## C10H24Br3HgN (P-1)
r2SCAN+rVV10 results
distance to the next valence band: 0.11 eV

## C5H10ClNO (P212121)
r2SCAN+rVV10 results
distance to the next valence band: 0.00 eV

## tetragonal spinel LiZnNbO4 (P4322)
r2SCAN meta-GGA results
distance to the next valence band: 0.13 eV

## C5H13NO (P21/c)
r2SCAN+rVV10 results
distance to the next valence band: 0.00 eV

## C14H17N3S (P-1)
r2SCAN+rVV10 results
distance to the next valence band: 0.01 eV

## Na4OAt2 (I4/mmm)
r2SCAN+rVV10 results
distance to the next valence band: 0.00 eV

## InZnF5 (C2/c)
r2SCAN meta-GGA results
distance to the next valence band: 0.24 eV

## K3NaCe2O6 (C2/m)
r2SCAN meta-GGA results
distance to the next valence band: 0.00 eV

## BiBaLiS3 (Pnma)
r2SCAN meta-GGA results
distance to the next valence band: 0.39 eV

## C16H16N2O3 (P-1)
r2SCAN+rVV10 results
distance to the next valence band: 0.04 eV

## Zn2Cs2S3 (C2/m)
r2SCAN+rVV10 results
distance to the next valence band: 0.47 eV

## inverse spinel Mg2TiO4 (Imma)
r2SCAN meta-GGA results
distance to the next valence band: 0.00 eV